Computed values

## ScZrSnC (#186)
r²SCAN results
lattice constant a: 3.374 Å
c lattice constant: 14.71 Å
volumetric mass density: 6.112 g cm⁻³
average nearest-neighbor distance: 2.505 Å

## Mo$_{2}$CrMn$_{3}$ (#166)
r²SCAN results
lattice constant a: 4.738 Å
c lattice constant: 11.41 Å
volumetric mass density: 9.181 g cm⁻³
average nearest-neighbor distance: 2.470 Å
distance from chromium to the closest atom in its first coordination shell: 2.342 Å
longest Cr–neighbour distance in the first coordination sphere: 2.342 Å